formula, space group, system, method, remark, average electron effective mass [mₑ]
AlB₄N₃P₂, Imm2, -, GGA-PBEsol, -, 0.36
PbAlO₃, P3̄1m, -, r2SCAN meta-GGA, -, 0.14
SnGeSiO₆, P312, -, r2SCAN+D3(BJ)-ATM, -, 0.29
BiLi₂Rb, Fm3̄m, -, GGA-PBEsol, -, 0.06
Ga4Se7S, P1, -, MS0, -, 0.26
Zn₄MgSe₅, R3m, -, GGA-PBEsol, -, 0.11
MgZn4Te2Se3, Cm, -, r2SCAN meta-GGA, -, 0.14
CeSnO4, P4/nmm, 2 + 2 superlattice, mTASK, -, 0.44
Au₂K₂SeS, Pmc2₁, -, GGA-PBEsol, -, 0.40
CdMgO₂, I4̄2d, -, MVS, -, 0.29
Rb₃VO₄ (rubidium orthovanadate), P4̄3m, -, LAK, -, 0.84
Ti₂Hf₂N₄SO, Amm2, -, SCAN, doubtful, 0.35
CdZn₂C₃N₆, C2/m, -, MS-B86bl, doubtful, 0.62
In₃PAs₂, Imm2, -, r2SCAN meta-GGA, -, 0.03
Au₂Ca₂SeTeF₂, P4mm, -, r2SCAN meta-GGA, -, 0.25
ScClI2, C2/m, -, rev-vdW-DF2, doubtful, 1.48